Calculated properties

compound; system; method; remark; result
Si(110) with a single hydrogen atom chemisorbed on each first-layer silicon atom; "etch step (*Si)(*SiH)Si(OH)2 + H2O(g) + NH3(g) → (*SiH)Si(OH)3 + *SiH + NH3(g) (H2O breaking the Si-Si back bond, with NH3 as the proton's relay; once the site has reacted with 1 H2O), in-plane cell area of 1.25 nm²"; r2SCAN+rVV10; its k-points omit Γ, so the gap may be too wide; "highest occupied level of the slab relative to the vacuum level before reaction -5.18 eV; lowest unoccupied level of the slab relative to the vacuum level before reaction -3.14 eV; highest occupied eigenvalue of the reacted slab, referenced to the vacuum level, with no gas-phase products present -5.36 eV; vacuum-aligned lowest unoccupied level of the product slab, free of gaseous products -3.24 eV"
low-cristobalite SiO2(101) carrying 4.9 single silanol (≡Si–OH) sites per nm²; "etch step (*CH2)2(*O)SiF + HF(g) + HF(g) → (*CH2)2SiF2 + *OH + HF(g) (HF breaking the Si-O back bond, with a second HF as the proton's relay; CH2 in place of two of the site's O neighbours), in-plane cell area of 1.63 nm²"; r2SCAN+rVV10; -; "highest occupied level of the slab relative to the vacuum level before reaction -7.67 eV; lowest unoccupied level of the slab relative to the vacuum level before reaction -1.38 eV; highest occupied eigenvalue of the reacted slab, referenced to the vacuum level, with no gas-phase products present -8.01 eV; vacuum-aligned lowest unoccupied level of the product slab, free of gaseous products -1.45 eV"
hydroxylated monoclinic HfO2(001), with 7.6 bridging OH per nm²; reaction O-H* + SiH(NMe2)3 → O-SiH(NMe2)2* + HNMe2 (first ligand exchange), simulation cell of area 1.06 nm²; r2SCAN+rVV10; -; "highest occupied level of the slab relative to the vacuum level before the reaction -7.11 eV; slab LUMO energy relative to vacuum before the reaction step -2.31 eV; outward dipole change Δμ per cell (TS − initial surface) 0.35 e Å"
F/NH-terminated β-Si3N4(0001) (6.0 F/nm², 6.0 NH/nm²); "etch step (*N)SiF3 + HF(g) + H2O(g) → *NH + H2O(g) + SiF4(g) (HF breaking the last Si-N back bond, with H2O as the proton's relay; once the site has reacted with 2 HF), in-plane cell area of 1.50 nm²"; r2SCAN+rVV10; one edge is a state of the slab's back; "highest occupied level of the slab relative to the vacuum level before reaction -6.38 eV; lowest unoccupied level of the slab relative to the vacuum level before reaction -1.76 eV; highest occupied eigenvalue of the reacted slab, referenced to the vacuum level, with no gas-phase products present -6.07 eV; vacuum-aligned lowest unoccupied level of the product slab, free of gaseous products -1.47 eV"